Simulation summary

HgZn₄As₃ (space group No. 123)
functional: DFT-PBE
electronic DOS in a window of about ±0.2 eV centered on the Fermi energy: 0.290 states/eV per atom

HfTaS₂Se₂, freestanding sheet
functional: RPBE
electronic DOS in a window of about ±0.2 eV centered on the Fermi energy: 0.351 states/eV per atom

beta-TiBr3 (space group P63/mcm), +3.6% biaxial strain in the (0001) plane
functional: DFT (LDA)
remark: doubtful
electronic DOS in a window of about ±0.2 eV centered on the Fermi energy: 0.580 states/eV per atom
degree of spin polarisation around EF: 34.19 %

BaMn₂SbBi (space group No. 156)
functional: DFT-r2SCAN
electronic DOS in a window of about ±0.2 eV centered on the Fermi energy: 0.160 states/eV per atom
maximum site-projected spin moment: 4.041 μB

Sr₂IrO₄ (space group No. 139)
functional: DFT-r2SCAN
electronic DOS in a window of about ±0.2 eV centered on the Fermi energy: 0.509 states/eV per atom

SnSi₄CGe₄ (space group No. 8)
functional: SCAN
electronic DOS in a window of about ±0.2 eV centered on the Fermi energy: 0.070 states/eV per atom

RbLi₄La (space group No. 191), uniaxially strained by -3% along [0001]
functional: DFT-PBE
electronic DOS in a window of about ±0.2 eV centered on the Fermi energy: 0.886 states/eV per atom

AuZn₂Ga₂ (space group No. 37), -1.5% (010) biaxial strain
functional: TPSS
remark: doubtful: the k-mesh, or the interpolation on it, may be too coarse
electronic DOS in a window of about ±0.2 eV centered on the Fermi energy: 0.289 states/eV per atom

LaBiTi₂O₆ (space group No. 123)
functional: DFT-PBEsol
electronic DOS in a window of about ±0.2 eV centered on the Fermi energy: 0.605 states/eV per atom

PdCo₃ (space group No. 187)
functional: DFT-PBEsol
electronic DOS in a window of about ±0.2 eV centered on the Fermi energy: 0.977 states/eV per atom
⟨vF⟩: 3.043 10⁵ m/s
degree of spin polarisation around EF: -68.15 %
maximum site-projected spin moment: 1.838 μB

PtMoSeTe₃, freestanding sheet
functional: rev-vdW-DF2
electronic DOS in a window of about ±0.2 eV centered on the Fermi energy: 0.839 states/eV per atom

ZrSe₂ (space group No. 194)
functional: DFT (LDA)
remark: doubtful
electronic DOS in a window of about ±0.2 eV centered on the Fermi energy: 0.270 states/eV per atom

V₂SeS (space group No. 12), uniaxially strained by -2.25% along [010], zero transverse strain
functional: DFT-PBEsol
electronic DOS in a window of about ±0.2 eV centered on the Fermi energy: 0.973 states/eV per atom
E_strain: 5.279 meV atom⁻¹
axial stress under uniaxial loading (tensile positive): -5.231 GPa

LaPdIn₂ (space group No. 65)
functional: r²SCAN+rVV10
electronic DOS in a window of about ±0.2 eV centered on the Fermi energy: 0.509 states/eV per atom

AlPN₂ (space group No. 187), in the unit cell of AlBN₂
functional: PBEsol+D3(BJ)
electronic DOS in a window of about ±0.2 eV centered on the Fermi energy: 0.301 states/eV per atom
⟨vF⟩: 7.358 10⁵ m/s

RuCoNiSi₆ (space group No. 156), +1.5% biaxial (0001) strain at constant perpendicular cell length
functional: DFT (LDA)
electronic DOS in a window of about ±0.2 eV centered on the Fermi energy: 0.354 states/eV per atom